DFT results

Mg3Nb6O11 [P-3m1], (0001) surface by r²SCAN (remark: may be polar) → surface energy 1.6 J/m2
(010) GaNbTi2 surface [#63] by r²SCAN → surface energy 2.1 J/m2
(112) PbTl4Te3 surface [#140] by r2SCAN+rVV10 (remark: perhaps lowered by a distortion) → surface energy 0.4 J/m2
(113) Cu4CaAs3 surface [#123] by r²SCAN → surface energy 0.6 J/m2
(20-1) Sn3AgSr3 surface [#12] by GGA-PBEsol → surface energy 0.5 J/m2
Ti5ZnGa3 [P63/mcm], (0001) surface by r²SCAN → surface energy 1.9 J/m2
(101) TiMg4N4 surface [#63] by r²SCAN → surface energy 1.7 J/m2
Cu2Nb8O21 [C2/m], (110) surface by r²SCAN → surface energy 0.9 J/m2
(10-10) Ti2Hf3Ge3 surface [#193] by GGA-PBEsol → surface energy 2.1 J/m2
Nb3W2B6 [Cmmm], (111) surface by r²SCAN → surface energy 2.7 J/m2
(13-1) GaAg5 surface [#12] by r2SCAN+rVV10 → surface energy 1.1 J/m2
(110) ordered Hg0.75Zn0.25S surface [#215] by r²SCAN → surface energy 0.3 J/m2
(20-3) Lu7Y8RuO32 surface [#8] by r²SCAN → surface energy 1.0 J/m2
Cu3AsSe2S2 [C2], (101) surface by r²SCAN → surface energy 0.3 J/m2
(11-1) Ti13Mg5O30 surface [#6] by r²SCAN → surface energy 1.2 J/m2
(011) Rh3NbTa2 surface [#51] by r²SCAN → surface energy 2.5 J/m2